Simulation summary

According to r²SCAN+D3(BJ), CsSrInI6 in P312 has an energy of formation of -1.54 eV per atom.
According to PBEsol, Ti4NiPd in P4/mmm, tetragonal has an elastic constant C33 of 185.2 GPa, an elastic constant C44 of 86.51 GPa, a Poisson's ratio (Hill average) of 0.320, a longitudinal speed of sound in a polycrystal of 6.005 km/s, a transverse speed of sound in a polycrystal of 3.092 km/s and an elastic Debye temperature of 419.4 K.
According to PBEsol, Mo2CSi in Imm2, orthorhombic has an energy of formation of -0.01 eV per atom.
At the HSE12s+SOC level, La6Cu3Ni in Amm2, orthorhombic (uniaxial [010] strain of +0.5%) shows a computed band gap of 0.00 eV.
According to LDA, LaNiAs in I4_1md, tetragonal has a volume of 19.4 Å³ per atom.
According to PBEsol, Ti3Mo3Al2 in Pmm2, orthorhombic (at the lattice parameters of W3Mo3Al2) has a density of states within about 0.2 eV of the Fermi level of 1.290 states/eV per atom.
According to optB86b-vdW, Ba2Ca2Ag4AsP3 in Cm, monoclinic (remark: doubtful: it includes the strain energy of another functional's geometry) has an energy of mixing from BaCaAg2As2 and BaCaAg2P2 in the P-3m1 structure of 2.354 meV/atom.
At the HSE06 level, InAlPSb in Cm, monoclinic shows a computed band gap of 1.25 eV.
At the PBEsol level, BaNi2Si in R-3m, rhombohedral shows an elastic Debye temperature of 270.2 K.
According to BEEF-vdW, BaScGeF in P4/nmm, tetragonal has a computed smallest direct gap of 0.657 eV.
According to PBEsol, Pb3SrNb2O9 in P-3m1 (on the lattice of Ba3SrNb2O9) (remark: without LO-TO splitting) has a top optical phonon of 852 cm⁻¹.
According to PBEsol, Ge7Si3C4 in R3m, rhombohedral has a computed band gap of 0.00 eV.
At the PBEsol level, GaAl4N5 in I-4 shows a volume of 10.7 Å³ per atom.
At the r2SCAN level, GaAl4P4As in R3m, rhombohedral shows a lowest optical phonon at the zone centre (negative if imaginary) of 60.53 cm⁻¹, a mean lattice thermal conductivity at 300 K of 49.24 W/(m K), a lattice thermal conductivity across the c axis at 300 K of 58.48 W/(m K), a lattice thermal conductivity along the c axis at 300 K of 30.77 W/(m K) and a mean lattice thermal conductivity at 300 K with a single isotope of each element of 49.86 W/(m K).
According to HSE06, CaLa2Zn3 in P4/mmm has a density of states within about 0.2 eV of the Fermi level of 0.630 states/eV per atom, a shear modulus (Hill average) of 26.29 GPa, a Young's modulus (Hill average) of 64.76 GPa, an elastic constant C11 of 66.52 GPa, an elastic constant C12 of 31.94 GPa and an elastic constant C13 of 24.00 GPa.
According to r²SCAN+D3(BJ)-ATM, Na2LiInBr6 in R3 has a computed band gap of 3.48 eV.
At the SevenNet-0 (machine-learned potential) level, Nb11Fe in Immm, orthorhombic shows a shear modulus (Hill average) of 14.95 GPa, a Young's modulus (Hill average) of 43.62 GPa, a Poisson's ratio (Hill average) of 0.459, a longitudinal speed of sound in a polycrystal of 4.856 km/s, a transverse speed of sound in a polycrystal of 1.333 km/s and an elastic Debye temperature of 173.6 K.
According to r2SCAN, In2Al2PSb3 in P-4m2 has an energy of formation of -0.27 eV per atom.
At the AM05 level, LiAg2In3O6 in C2/m, monoclinic shows a mean electron mass of 0.38 electron masses.
At the DSH level, HgZnSeS in Cc, monoclinic (uniaxial [010] strain of -1.2%) shows a computed smallest direct gap of 1.561 eV.
According to PBEsol, Sr2TiPbO6 in C2/m, monoclinic (remark: without LO-TO splitting) has a top optical phonon of 720 cm⁻¹.
According to PET-OMat-S+D3(BJ) (machine-learned potential), epsilon-InSe (biaxially strained by -1.2% in the (0001) plane) has a volume of 28.9 Å³ per atom.
At the optB88-vdW level, MgPbSSe in C2/m shows a volume of 24.1 Å³ per atom.
At the PBEsol level, GdTeSe2O in P4/nmm, tetragonal (at the lattice parameters of LaTeSe2O) shows a net moment of 1.40 μB per atom.